Within r²SCAN, with a core hole, bismuth selenide (Bi7Se11) (R-3m, no. 166) (element: Se) is found to have a mean Se 3d5/2 binding energy with a core hole of 52.96 eV and a range of the Se 3d5/2 binding energies over the sites of 0.94 eV.